First-principles data

At the PBE0-D3(BJ)//ωB97X-D3(BJ) level, the gas-phase dissociation mmp → CH3OCH2C(O)CH3 + CH3 (parent molecule: 1-methoxy-2-methyl-2-propoxyl radical) (remark: not checked against measurements) shows a dissociation energy at 0 K of 0.33 eV.
At the ωB97M-V//ωB97X-D3(BJ) level, the unimolecular gas-phase decomposition of CF3SF5 to SF5 + CF3 (parent molecule: trifluoromethylsulfur pentafluoride) (remark: not checked against measurements) shows a dissociation energy at 0 K of 2.81 eV.
At the PBE0-D3(BJ)//ωB97X-D3(BJ) level, the gas-phase dissociation ZrCp(NH2)3 → ZrCp(NH2)2 + NH2 (remark: not checked against measurements) shows a dissociation energy at 0 K of 3.89 eV.
According to r²SCAN-D4//ωB97X-D3(BJ), the gas-phase dissociation IrCp(CNMe) → IrCp + CNMe (CNMe: methyl isocyanide) (remark: not checked against measurements; a ground state's spin is unsure) has a dissociation energy at 0 K of 3.23 eV.
At the r²SCAN-D4//ωB97X-D3(BJ) level, the gas-phase dissociation Sr(allyl)2 → Sr(allyl) + allyl (remark: not checked against measurements) shows a dissociation energy at 0 K of 2.27 eV.
According to r²SCAN-D4//ωB97X-D3(BJ), the gas-phase dissociation Te(iPr)Cl → TeCl + iPr (remark: not checked against measurements) has a dissociation energy at 0 K of 1.88 eV.
At the PBE0-D3(BJ)//ωB97X-D3(BJ) level, the gas-phase dissociation SiMeCl2 → SiMeCl + Cl (remark: not checked against measurements) shows a dissociation energy at 0 K of 3.53 eV.
According to CCSD(T)//ωB97X-D3(BJ), the gas-phase dissociation SeHI → SeI + H (remark: not checked against measurements) has a dissociation energy at 0 K of 2.94 eV.
According to CCSD(T)//ωB97X-D3(BJ), the gas-phase dissociation ZrMeCl3 → ZrCl3 + CH3 (remark: not checked against measurements) has a dissociation energy at 0 K of 3.00 eV.
At the ωB97M-V//ωB97X-D3(BJ) level, the unimolecular gas-phase decomposition of Co(CO)2(NO)(NH3) to Co(CO)2(NO) + NH3 (remark: not checked against measurements; spin-contaminated) shows a dissociation energy at 0 K of 0.91 eV.
At the CCSD(T)//ωB97X-D3(BJ) level, the reaction PtS(g) → Pt(g) + S(g) (remark: not checked against measurements; includes a large, rough spin-orbit shift; a ground state's spin is unsure) shows a dissociation energy at 0 K of 4.00 eV.
At the PBE0-D3(BJ)//ωB97X-D3(BJ) level, the gas-phase dissociation InMe3(NMe3) → InMe2(NMe3) + CH3 (remark: not checked against measurements) shows a dissociation energy at 0 K of 2.74 eV.
According to ωB97M-V//ωB97X-D3(BJ), gas-phase IrOF4 fragmenting into IrF4 and atomic oxygen (remark: not checked against measurements) has a dissociation energy at 0 K of 2.44 eV.
According to ωB97M-V//ωB97X-D3(BJ), the unimolecular gas-phase decomposition of SiF(OH)3 to SiF(OH)2 + OH (remark: not checked against measurements) has a dissociation energy at 0 K of 5.92 eV.
At the PBE0-D3(BJ)//ωB97X-D3(BJ) level, the gas-phase dissociation HfEtCl2 → HfCl2 + C2H5 (remark: not checked against measurements) shows a dissociation energy at 0 K of 2.94 eV.
At the r²SCAN-D4//ωB97X-D3(BJ) level, the gas-phase dissociation HfPhCl3 → HfCl3 + Ph (remark: not checked against measurements) shows a dissociation energy at 0 K of 3.63 eV.